Simulation summary

When H$_2$O* on m-HfO$_2$(001) fluorinated with 7.6 bridging F per nm² (non-dissociative adsorption, θ = 0.95 nm⁻²) is calculated with r2SCAN+rVV10 (remark: not checked against measurements; one of several forms of this termination; the surface is metastable, as it has a lower form), the electronic adsorption energy ΔE$_{ads}$, exothermic negative is -1.36 eV.
We ran r2SCAN+rVV10//rev-vdW-DF2 on Ru(CH2CHCHCH2)(PhEt) adsorbed on Ru(0001) precovered with 10.1 H per nm² (1.59 nm² cell, PhEt: ethylbenzene) (remark: the same calculation in rev-vdW-DF2 missed its lab check on clean surfaces; the search may have missed a lower arrangement of the layer) and found that its adsorbate binding energy (negative = attractive) is -3.29 eV and its E$_{ads}$ − E$_{ads}$(clean surface), positive if weaker is 0.63 eV.
We ran HSE06-D3//r2SCAN+rVV10 on 2,2,6,6-tetramethyl-3,5-heptanedione (enol) adsorbed on Si(100)-(2×1), with one Cl on each dimer atom (non-dissociative adsorption, θ = 0.42 nm⁻²) (remark: not checked against measurements) and found that its electronic adsorption energy ΔE$_{ads}$, exothermic negative is -0.56 eV.
We ran RPBE-D3//r2SCAN+rVV10 on HfCl4 adsorbed on chlorinated α-Al2O3(0001), with 5.1 terminal Cl and 5.1 bridging OH per nm² (non-dissociative adsorption, θ = 0.73 nm⁻²) (remark: not checked against measurements) and found that its electronic adsorption energy ΔE$_{ads}$, exothermic negative is -0.07 eV.
When SiH$_2$Cl$_2$ on OH/H-terminated Ge(100)-(2×1), one of each per dimer, with the OH groups all on one side of the dimer row (non-dissociative adsorption, θ = 0.78 nm⁻²) is calculated with ωB97M-V//r2SCAN+rVV10 (remark: not checked against measurements; at best metastable, as a reacted form is lower in r2SCAN+rVV10), the electronic adsorption energy ΔE$_{ads}$, exothermic negative is -0.63 eV.
We ran rev-vdW-DF2 on N2O adsorbed on Ir(111) (remark: this method missed its lab check) and found that its adsorbate binding energy (negative = attractive) is -0.56 eV and its E$_{form}$ (ref. NH$_3$(g), H$_2$O(g), H$_2$(g)) is 3.83 eV.
We ran r2SCAN+rVV10//rev-vdW-DF2 on Co/Si-terminated CoSi$_2$(110) with adsorbed Co(CO)$_4$ (remark: the same calculation in rev-vdW-DF2 missed its lab check; a pose with a barely broken bond is lower; some starts fell apart, so it may be short-lived) and found that its adsorbate binding energy (negative = attractive) is -2.02 eV and its reaction energy to form it from solid cobalt and gaseous CH$_4$, H$_2$O and H$_2$ is 7.81 eV.
When AlMe2(OiPr) adsorbed on fluorinated monoclinic ZrO2(-111), with 18.0 F per nm² (non-dissociative adsorption, θ = 0.75 nm⁻²) is calculated with HSE06-D3//r2SCAN+rVV10 (remark: not checked against measurements; counts from the monomer, though the vapour can be largely dimers; the surface is metastable, as it has a lower form; a bond of the surface opens), the electronic adsorption energy ΔE$_{ads}$, exothermic negative is -2.26 eV.
We ran HSE06-D3//r2SCAN+rVV10 on Hf(NMe2)4 adsorbed on bare amorphous InGaZnO4 (coverage 0.86 per nm², intact) (remark: not checked against measurements; partly dissociated, with a bond stretched by over 18%; one small patch, and a learned potential made the glass) and found that its electronic adsorption energy ΔE$_{ads}$, exothermic negative is -4.24 eV.
We ran RPBE-D3//r2SCAN+rVV10 on atomic F adsorbed on amorphous SiO2 with 4.1 F per nm² (surface coverage 0.69 /nm²) (remark: not checked against measurements; one small patch, and a learned potential made the glass; the surface is metastable, as it has a lower form; a bond of the surface opens) and found that its electronic adsorption energy ΔE$_{ads}$, exothermic negative is -1.77 eV and its adsorption energy per half F$_2$ molecule consumed, free F$_2$ as reference is -0.79 eV.
When HCl adsorbed on fluorinated anatase TiO2(001), with 4.7 terminal F per nm² (non-dissociative adsorption, θ = 0.78 nm⁻²) is calculated with HSE06-D3//r2SCAN+rVV10 (remark: not checked against measurements; the real surface's reconstruction is left out), the electronic adsorption energy ΔE$_{ads}$, exothermic negative is -0.29 eV.
When HexSH adsorbed on Si0.5Ge0.5(100)-(2×1), with one H on each dimer atom (non-dissociative adsorption, θ = 0.82 nm⁻²) is calculated with ωB97M-V//r2SCAN+rVV10 (remark: not checked against measurements; one random arrangement of the alloy), the electronic adsorption energy ΔE$_{ads}$, exothermic negative is -0.62 eV.